Formula; Space group; Method; E_f [eV atom⁻¹]
Al₂NP; No. 115; DFT-r2SCAN; -0.9